Computed values

| Compound | Space group | Case | Functional | Result |
|---|---|---|---|---|
| six-layer hexagonal barium ruthenium trioxide | - | substitutional Rb on the Ba site (site 1 of 2), 1 out of 6 | DFT-HSE06 | ΔE_sub 3.85 eV |
| VTi3C3N | R3m | - | DFT-r2SCAN | formation energy from the elements -1.18 eV per atom |